LaFe$_{4}$Al$_{8}$ intermetallic (C2/m), Zn incorporated on the Al sublattice (10-fold site), 1 out of 16
functional: DFT-HSE06
density of states within about 0.4 eV of the Fermi energy: 0.286 states/eV per atom
degree of spin polarisation around E$_{F}$: -18.31 %
M$_{tot}$ per cell: 20.64 μ_B
highest spin moment of any atom: 2.865 μ_B

Zr$_{4}$V$_{8}$W$_{4}$C$_{5}$N$_{3}$ (Fmm2)
functional: r²SCAN+SOC
density of states within about 0.4 eV of the Fermi energy: 0.439 states/eV per atom